DFT results

## LaRhCu (space group Imma, orthorhombic), gap: HSE06
Meep, on r²SCAN results
mask's best-focus shift between two pitches: 13.8 nm
image contrast of the mask's dense lines: 92.5 %

## CoGeSi (space group F-43m, cubic)
r²SCAN results
mass per unit volume: 6.56 g/cc
E_compound − E_competing phases: 163 meV per atom
E_coh per atom: 4.58 eV per atom
DOS at EF: 0.37 per eV per atom

## GaSiO3 (space group I41/a, tetragonal)
r²SCAN0 results
formation energy per atom: -2.5 eV per atom

## IrPt (space group R-3m, rhombohedral)
r²SCAN+D4 results
total magnetic moment per atom: 0.0 Bohr magnetons per atom

## TiGe7O16 (space group Immm, orthorhombic)
HSE results
calculated Eg^SOC: 3.89 eV
mass per unit volume: 5.97 g/cc
E_compound − E_competing phases: 17 meV per atom

## GaAl4Sb5 (space group Imm2)
r²SCAN+rVV10 results
mass per unit volume: 4.50 g/cc
E_compound − E_competing phases: 1 meV per atom
E_coh per atom: 3.43 eV per atom

## Mg2FeO4 (space group Cmmm, orthorhombic)
r²SCAN+U results
mass per unit volume: 3.92 g/cc
E_compound − E_competing phases: 65 meV per atom

## TmNi4Cd (space group F-43m, cubic)
r²SCAN results
mass per unit volume: 10.39 g/cc
E_compound − E_competing phases: -50 meV per atom
DOS at EF: 0.52 per eV per atom

## Ca2TeS (space group R3m, rhombohedral)
r²SCAN+rVV10 results
bulk modulus B0: 33 GPa

## Ca6OS5 (space group C2/m, monoclinic), temperature: 300
Boltzmann equation in PET-MAD, on a structure that the potential relaxed and DFT didn't results
mean relative phonon linewidth at 300 K (BTE, machine-learning potential): 16.53 %

## Cd4ZnTe5 (space group I-4, tetragonal)
HSE results
calculated Eg (direct): 1.61 eV
mass per unit volume: 5.64 g/cc
E_compound − E_competing phases: 4 meV per atom
measured: Cd0.8Zn0.2Te (alloy, F-43m): optical gap = 1.57 eV (300 K, transmission cut-on energy, optical transmission)

## BaSn3S4 (space group Pm, monoclinic)
derived from AMSET without the carriers' screening of phonons (r²SCAN's bands fitted to HSE06's, with spin-orbit coupling), and from the phonons' Boltzmann equation (r²SCAN+rVV10) results
ZT_max (p-type, T = 600 K, κph scaled from 300 K): 0.372

## NdGaSb2 (space group I-42d, tetragonal)
r²SCAN results
volume: 27 Å³/atom

## MgHgTe2 (space group R3m, rhombohedral), temperature: 300
Boltzmann equation in PET-MAD, on a structure that the potential relaxed and DFT didn't results
orientationally averaged κph at T = 300 K from the BTE with MLIP force constants: 2.41 W/m·K
lattice thermal conductivity along the most conductive direction at 300 K from the Boltzmann transport equation with a machine-learned potential: 2.59 W/m·K
lattice thermal conductivity along the least conductive direction at 300 K (BTE, machine-learned potential): 2.04 W/m·K
ratio of largest to smallest principal lattice thermal conductivity at 300 K from the phonon Boltzmann equation with a machine-learnt potential: 1.27
orientation-averaged phonon thermal conductivity at 300 K excluding phonon-isotope scattering (BTE with MLIP force constants): 2.43 W/m·K
mean relative phonon linewidth at 300 K (BTE, machine-learning potential): 3.78 %

## Hf2AlN MAX phase
HSE results
mass per unit volume: 10.55 g/cc
E_compound − E_competing phases: 15 meV per atom

## Cd2Mn3O8 (space group C2/m, monoclinic), temperature: 300
r²SCAN+U results
remark: without scattering by spins
lattice thermal conductivity along the most conductive direction at 300 K (BTE, r2SCAN+U): 12.34 W/m·K
average κL at 300 K without isotope scattering (r2SCAN+U, phonon BTE): 10.35 W/m·K
κph,a (300 K, r2SCAN+U BTE): 9.03 W/m·K
b-axis κL at 300 K from the phonon BTE with r2SCAN+U: 9.94 W/m·K
κph ∥ c (300 K, BTE, r2SCAN with Hubbard U): 12.32 W/m·K

## TiNb2C2 (space group R-3m, rhombohedral)
GGA-PBEsol results
mass per unit volume: 6.99 g/cc
E_compound − E_competing phases: -5 meV per atom
DOS at EF: 0.26 per eV per atom

## Ga3AlN4 (space group Pm, monoclinic)
r²SCAN results
volume: 11 Å³/atom

## Pb3Ti2O7 (space group Cmc21, orthorhombic)
HSE results
calculated Eg (direct): 3.60 eV

## HfMoSb4 (space group Cm, monoclinic)
LDA results
mass per unit volume: 9.62 g/cc
E_compound − E_competing phases: 5 meV per atom
DOS at EF: 0.14 per eV per atom

## Tl2Cu3GaSe4 (space group C222, orthorhombic)
r²SCAN+rVV10 results
total magnetic moment per atom: 0.0 Bohr magnetons per atom

## CsSbS2 (space group P21/c)
strained cells' stresses (r²SCAN+rVV10) results
AMSET input longitudinal modulus: 34 GPa

## AgGa5Te8 (space group P-42m, tetragonal)
r²SCAN+rVV10 results
bulk modulus B0: 36 GPa

## Ni21Ge2B6 (space group Fm-3m)
r²SCAN results
calculated band-gap energy: 0.0 eV